NbReS4 (P-6m2) by rev-vdW-DF2 -> volume 18 Å³/atom